{"compound": "wurtzite GaN", "space_group": "#186", "system": "pair made of interstitial N and As substituting for N, total magnetic moment 0 μB for q = +1 and 1 μB for q = 0, metastable configuration at q = +1", "method": "HISS", "remark": "the pair isn't bound at some charges; such barriers missed their lab check, and real ones can be far lower", "classical electron capture barrier at charge +1 from the configuration coordinate diagram [eV]": 1.37, "Marcus barrier for conduction-band electron capture by the +1 charge state [eV]": 1.51, "classical hole capture barrier at charge 0 from the configuration coordinate diagram [eV]": 0.90, "Marcus barrier for hole capture in charge state 0 [eV]": 0.73}
{"compound": "ordered Hf0.5Zr0.5O2", "space_group": "#7", "system": "Zn substituting for Hf, total magnetic moment 0 μB for q = 0 and 1 μB for q = -1", "method": "DD-r²SCAN", "remark": "a lower electronic state was found; one charge is never the lowest (negative U); one vibration describes it poorly; the carrier changes its orbital on the way; the host also self-traps holes; such barriers missed their lab check, and real ones can be far lower", "classical hole capture barrier at charge -1 from the configuration coordinate diagram [eV]": 0.42, "Marcus barrier for hole capture in charge state -1 [eV]": 0.20}